At the DFT-PBEsol level, Mo2In2C (P63/mmc, #194) (+2% equibiaxial strain in (0001), other strain components zero) shows a density of states within about 0.2 eV of the Fermi level of 0.571 states/eV per atom, an energy relative to the unstrained cell of 12.80 meV/atom and a mean in-plane stress, positive in tension of 6.088 GPa.

At the DFT-r2SCAN level, HgCu8 (I4/mmm, #139) shows a density of states within about 0.2 eV of the Fermi level of 0.290 states/eV per atom, a shear modulus (Hill average) of 44.84 GPa, a Young's modulus (Hill average) of 122.1 GPa, an elastic constant C11 of 216.9 GPa, an elastic constant C12 of 92.07 GPa and an elastic constant C13 of 132.8 GPa.

According to r²SCAN+D3(BJ), C6H7NO3 (P21/m, #11) (pressurized to 3 GPa) (remark: without LO-TO splitting) has a top optical phonon of 3278 cm-1.

At the DFT-PBEsol level, Hf5TaGeC3 (P3m1) shows an energy of formation of -0.6 eV/atom.

At the DFT (LDA) level, SbSe2 (C2/m, #12) (under biaxial strain of -2% in the (001) plane) shows a hole mass (harmonic mean over directions) of 0.283 m_e.

At the DFT-r2SCAN level, InGaAl4As4P2 (Cm, #8) shows a density of 3.960 g/cm³, a mean distance to the nearest neighbour of 2.424 Å, a lattice constant a of 20.86 Å, a lattice constant b of 4.008 Å, a lattice constant c of 6.959 Å and a β of the conventional cell of 109.5 °.

At the r²SCAN+D3(BJ)-ATM level, Ba4BiO6 (R-3c, #167) shows a calculated band gap of 0.0 eV.

According to rSCAN, YNiAg (Pmma) has a density of states within about 0.2 eV of the Fermi level of 0.714 states/eV per atom.

At the DFT-PBEsol level, SrCu2GeSb2 (P-3m1, #164) (cell parameters taken from SrCu2SnSb2) shows a bulk modulus of 42 GPa.

According to DFT-r2SCAN, Au2Nb2SeS5 (Cm, #8) has a mean distance from the Au site to its 2 nearest neighbours of 2.369 Å.

At the PET-OMat-S (machine-learned potential) level, TiNb4 (C2/m) (remark: without LO-TO splitting) shows a top optical phonon of 182 cm-1.

According to PET-OMat-S (machine-learned potential), LaIr3B (Pm-3m) (remark: without LO-TO splitting) has a top optical phonon of 503 cm-1.

According to WC, ScHf4Fe5 (P4/mmm, #123) has an energy of formation of -0.3 eV/atom.

According to DFT-HSE06, Nb2RuAg3 (P63/mmc, #194) has a density of states within about 0.4 eV of the Fermi level of 0.735 states/eV per atom, a shear modulus (Hill average) of 27.24 GPa, a Young's modulus (Hill average) of 77.35 GPa, an elastic constant C11 of 233.2 GPa, an elastic constant C12 of 213.9 GPa and an elastic constant C13 of 91.22 GPa.

According to DFT-PBEsol, Ca2Pt2Zn (Immm, #71) has a lowest optical phonon at the zone centre (negative if imaginary) of 94.49 cm⁻¹.

According to DFT (LDA), ZrNbSe4 (P2/m, #10) (+1.5% uniaxial deformation along [001]) has a calculated band gap of 0.0 eV.

According to SCAN, BaSrAu3 (Amm2, #38) (pressurized to 2 GPa) has a calculated band gap of 0.0 eV.

At the vdW-DF3-opt2 level, Ag2ZnSiS2Se2 (C2) shows a calculated band gap of 0.7 eV.

According to DFT-r2SCAN, MgNiGa5 (P4/mmm, #123) has a density of states within about 0.2 eV of the Fermi level of 0.341 states/eV per atom, a shear modulus (Hill average) of 13.29 GPa, a Young's modulus (Hill average) of 37.75 GPa, an elastic constant C11 of 136.2 GPa, an elastic constant C12 of 48.86 GPa and an elastic constant C13 of 58.29 GPa.

At the DFT (LDA) level, Ge2TeSe (P4/mmm, #123) (+0.5% uniaxial deformation along [110]) shows an energy relative to the unstrained cell of 0.284 meV/atom and a uniaxial stress, positive in tension of 0.937 GPa.

According to DFT-HSE06, RuPtRhAl (F-43m) (on the lattice of RuPtNiAl) (remark: doubtful: the average over energy may be far from the value at the Fermi level itself, and can even change the other way) has a density of states within about 0.2 eV of the Fermi level of 1.072 states/eV per atom.

At the DFT-r2SCAN level, W4Ge3Si5 (Cm, #8) (under biaxial strain of +2.4% in the (010) plane) shows a volume of 15 Å³/atom.

At the SevenNet-l3i5 (machine-learned potential) level, Na2LiSbTe4 (I-4) shows a volume of 34 Å³/atom.

According to DD-r²SCANH, cubic perovskite strontium titanate (under biaxial strain of -2.4% in the (111) plane) has a calculated smallest direct gap of 4.076 eV. Measurements on unstrained SrTiO3 (cubic perovskite, Pm-3m) find a smallest direct gap of 3.75 eV.